{"formula": "copper(I) iodide", "case": "isolated sheet, bilayer, 180° twist, I above a hollow site", "xc": "HSE03", "calculated band gap [eV]": 2.89}
{"formula": "MoVSSeTe2", "sg": "P3m1", "case": "2:2 superlattice", "xc": "HSE06 hybrid DFT", "calculated band gap [eV]": 0.00}
{"formula": "WSeTe", "case": "isolated sheet, double layer, interlayer rotation 180°, Te at the W top site", "xc": "BLYP", "calculated band gap [eV]": 0.78}
{"formula": "GaCBr", "case": "isolated sheet, bilayer, 0° twist, Br atop Ga", "xc": "PBE+D3(BJ)+SOC", "calculated band gap [eV]": 0.00}
{"formula": "rock salt magnesium selenide", "sg": "Fm-3m", "xc": "GW (G0W0 from PBE)", "calculated band gap [eV]": 2.89, "measured": "MgSe (zincblende, F-43m): band gap = 4.0 eV"}
{"formula": "Sn2WZrSe4S4", "sg": "C2/m", "case": "1:1 superlattice", "xc": "DFT-LDA", "calculated band gap [eV]": 0.00}
{"formula": "ordered ZnS0.75Se0.25", "sg": "Cm", "xc": "GLLB-SC", "calculated band gap [eV]": 3.09}
{"formula": "thallium lead iodide", "sg": "Cmcm", "xc": "HSE06@PBE", "calculated band gap [eV]": 2.73, "measured": "band gap = 2.3 eV"}